First-principles data

- Al5Mg2 (I4/mmm): DFT (PBEsol) crystallographic density D_x 2.458 g/cm^3, mean nearest-neighbour (NN) spacing 2.874 angstrom, a-axis length 2.926 angstrom, c lattice constant 28.95 angstrom, average Mg-site bond length (12 nearest neighbors) 2.971 angstrom
- In3Ga4As7 (R3m): DFT (PBEsol) crystallographic density D_x 5.430 g/cm^3, mean nearest-neighbour (NN) spacing 2.498 angstrom, a-axis length 4.134 angstrom, c lattice constant 71.14 angstrom, average As-site bond length (4 nearest neighbors) 2.536 angstrom